Calculations on the reaction Si-O + HBr → Si-Br + H-O of one molecule with one Si-O bond in Si4O5N2 in non-crystalline form (at one 1.64 Å bond picked for a low transition state and for a low product, with the attacked Si bonded to 3 O and 1 N, and the leaving O to 2 Si at an angle of 94° to the bond) with transition-state theory on r2SCAN+rVV10 (remark: not checked against measurements; a learned potential made the glass; rough, as the saddle's unstable mode wasn't resolved; no tunnelling or back reaction) yield a log10 of the prefactor in s⁻¹ (including the zero-point term, 25 °C) of 11.1, a log10 of the rate constant in s⁻¹ (once the molecule is beside the bond, 400 °C) of 9.0, a log10 of the rate per bond in s⁻¹ (in equilibrium with the gas at 1 bar, 400 °C) of 4.8, a log10 of the prefactor in s⁻¹ (including the zero-point term, 400 °C) of 11.6, a log10 of the rate constant in s⁻¹ (once the molecule is beside the bond, 900 °C) of 10.2 and a log10 of the rate per bond in s⁻¹ (in equilibrium with the gas at 1 bar, 900 °C) of 5.0.